| compound | space group | case | observed | theory | remark | result |
|---|---|---|---|---|---|---|
| Y2MnS4 | Cmc21 | - | - | r2SCAN+rVV10 | - | flatness of the Wulff construction 1.051; surface energy weighted by Wulff facet area fractions 0.84 J/m^2 |
| thallium pentasulfide (Tl2S5) | P2_12_12_1 | - | - | r2SCAN+rVV10 | - | net magnetization 0.00 μ_B/atom |
| YMg4Pd | Pmma | F_{i} defect | - | MS2 | - | binding energy of an extra fluorine atom to the host lattice 4.43 eV; effective volume of one added fluorine atom 6.6 Å3; net spin moment change of the simulation cell after inserting one fluorine atom 0.00 μB |
| CdZr6N4 | Cmcm | - | - | r2SCAN+rVV10 | - | ΔH_f -1.49 eV per atom |
| Mg2CdO3 | P-3m1 | - | - | HSE06 | - | computed direct band gap 3.83 eV |
| lead cyanamide (PbCN2) | Pnma | - | - | r2SCAN+rVV10 | - | ΔH_f 0.03 eV per atom |
| KZnSb | P6_3/mmc | - | - | r2SCAN+rVV10 | - | minimum site-exchange energy of two unlike atoms 2.20 eV |
| Na3Fe5O9 | C2/c | - | - | r2SCAN+U+rVV10, with faces that a learned potential relaxed and DFT didn't | - | 5 nm particle formation energy from slabs optimized with a machine learning potential rather than DFT -1.642 eV per atom |
| silica (SiO2) | C2/m | - | SiO2 (phase not stated): cohesive energy 1864.9 kJ/mol, or 6.4428 eV per atom (standard enthalpy of atomization); SiO2 (α-tridymite): density 2.26 g/cm³ | r2SCAN+rVV10 | - | density ρ 1.78 g/cm^3; signed distance to the hull of all other phases (positive above) 45 meV per atom; E_coh 6.51 eV per atom |
| gallium nitride (GaN) | - | - | bulk modulus 200 GPa (recommended rounded value) | the RPA on the bulk modulus (on r2SCAN's orbitals) | - | bulk modulus K calculated within the RPA 196 GPa |
| ThSnGe | Cmcm | - | - | r2SCAN+rVV10 | - | shear modulus 51 GPa; Young's modulus (Y) 128 GPa |
| L12 ScPt3 | - | (1 1 1) face | - | RPBE | on (111), C next to Pt, O to Pt and Sc | RPBE energy barrier for CO2 dissociation from the molecularly adsorbed state 0.89 eV; DFT-RPBE CO2 dissociation barrier starting from the gas-phase molecule 0.694 eV; RPBE dissociative adsorption energy of CO2 (adjacent fragments) 0.19 eV; DFT-RPBE transition state energy for dissociative chemisorption of CO2 0.69 eV |
| NaBa16Cu15O24 | Cm | - | - | r2SCANh | - | computed bandgap energy 3.06 eV |
| antiperovskite Mn3InN | Pm-3m | (110) surface | - | r²SCAN | - | γ_surf 1.26 J/m^2 |
| TlNiS | P4/nmm | - | - | r2SCAN+rVV10 | - | surface energy weighted by Wulff facet area fractions 0.339 J/m^2; flatness of the Wulff construction 1.23; elongation of the Wulff shape 1; sphericity of the Wulff shape 0.95; E_f of a 5 nm nanoparticle -0.249 eV per atom |
| Mg4Te3S | P-43m | - | - | a search for surface states (r2SCAN+rVV10) | - | computed band gap narrowing due to unoccupied surface states 0.00 eV; computed intrusion of filled surface bands into the bulk gap 0.14 eV; computed energy range of the band gap covered by surface states 0.14 eV |